monoclinic Cu₈Ti₃ (C2/m, No. 12)
functional: r2SCAN
formation energy: -0.06 eV/atom

monoclinic In₂Te₄S (C2/m, No. 12)
functional: HSE06+D3
mean distance from Te to its 3 nearest neighbours: 2.794 Å
mean distance from S to its 3 nearest neighbours: 2.765 Å

rhombohedral La₂CoMnO₆
functional: PBEsol
formation energy: -2.54 eV/atom

Pd4Al7Co (Fd-3m), far pair
functional: PBEsol+DMFT
largest lasting moment of a d shell in the paramagnet: 1.381 μB
largest instantaneous moment of a d shell: 1.783 μB